Computed values

With r²SCAN, we obtain for I4 O1 U1 (space group I4/m) a complexity factor (n-type, 10²⁰ carriers/cm³, 600 K) of 0.2, a p-type Fermi surface complexity factor Nv*K* at 10²⁰ cm⁻³ and 600 K of 0.8 and a thermoelectric power factor (PF) along the most favorable axis divided by that of an untextured polycrystal, for holes of 2.73.